Simulation summary

HISS run on Fe_Ga near the interface of the SiO2-capped polar faces of GaN, SiO2/GaN interface 1, gallium-polar (0001) orientation of the GaN, 3.2 Å into the GaN (remark: one site in one model) finished: E_t − E_v (0/-1), GaN = 2.53 eV